Calculations on Cd_Ca in CaHfN2 in R-3m (1 out of 16) with HSE06 yield a lattice constant a of 3.278 Å, a lattice constant c of 16.73 Å, a mean distance from the doped site to its 6 nearest neighbours of 2.496 Å and a change in volume per atom of -0.187 %.
Calculations on AuCu5 in Cmmm with r²SCAN yield a lattice constant a of 3.687 Å, a lattice constant b of 11.03 Å, a lattice constant c of 3.692 Å, a density of 11.38 g/cm³, a mean distance to the nearest neighbour of 2.546 Å and a shortest distance between two atoms of 2.514 Å.
Calculations on In substituting for Cd (next to 2 S and 2 Se) in Cd3ZnS3Se in Amm2 (1 in 12) with r²SCAN yield a lattice constant a of 4.100 Å, a lattice constant b of 8.296 Å, a lattice constant c of 11.69 Å, a mean distance from the doped site to its 4 nearest neighbours of 2.563 Å and a change in volume per atom of 0.909 %.
In the lab, Cu2CdSnTe4 (I-42m) shows a = 6.198, c = 12.256 Å (stannite, 300 K). With r²SCAN, we obtain for Cu2CdSnTe4 in I-42m a lattice constant a of 6.258 Å and a lattice constant c of 12.36 Å.
With PBEsol, we obtain for a (11-20) thin film of Ir2CoAl (ca. 8 Å thick) a lattice constant a of 4.694 Å, a lattice constant b of 8.232 Å, a mean distance to the nearest neighbour of 2.455 Å and a height between the outermost atoms of 7.035 Å.
Calculations on Zn_Ga (4-fold site) in La2Pd4Ga3Si in C222 (1 out of 9) with r²SCAN yield a lattice constant a of 6.167 Å, a lattice constant b of 6.289 Å, a lattice constant c of 9.946 Å, a mean distance from the doped site to its 4 nearest neighbours of 2.515 Å and a change in volume per atom of -0.116 %.
Calculations on La_Zr (site 1 of 4) in Zr5Te6 in P-3m1 (1 out of 15) with r²SCAN yield a lattice constant a of 11.99 Å, a lattice constant c of 7.115 Å, a mean distance from the doped site to its 6 nearest neighbours of 3.152 Å and a change in volume per atom of 2.436 %.
With r²SCAN, we obtain for Co_Zn in Hf4ZnGaN2 in P-6m2 (1 out of 4) a lattice constant a of 3.211 Å, a lattice constant c of 13.67 Å, a mean distance from the doped site to its 12 nearest neighbours of 2.987 Å and a change in volume per atom of -1.143 %.
With r²SCAN, we obtain for In_Sn (site 6 of 6) in ordered Sn0.6Ge0.4 in Cm (1 out of 18) a lattice constant a of 10.92 Å, a lattice constant b of 5.483 Å, a lattice constant c of 8.370 Å, a mean distance from the doped site to its 8 nearest neighbours of 3.144 Å and a change in volume per atom of -0.080 %.
Calculations on Hf4ZnN2S in P-6m2 with r²SCAN yield a lattice constant a of 3.270 Å and a lattice constant c of 12.85 Å.
Calculations on Si3As4 in P-43m with r²SCAN yield a lattice constant a of 5.326 Å.
With r²SCAN, we obtain for HfPt2O6 in P-31m a lattice constant a of 5.187 Å and a lattice constant c of 4.394 Å.